{"compound": "clean monoclinic ZrO2(-111) slab", "system": "surface Zr atom (bonded to 6 O, and to O of the adsorbate; 1.3 Å below the adsorbate-free surface's top heavy atom) beside intact adsorbed H2O2, adsorbed at an areal density of 0.75/nm²", "method": "PBEsol ΔSCF on r2SCAN+rVV10 geometries", "remark": "its lab check passed, but had no case like this; at best metastable, as a reacted form is lower; less sure for a transition metal in a compound", "core-level Zr 3d5/2 binding-energy shift (relative to the substrate's own line) [eV]": -0.02}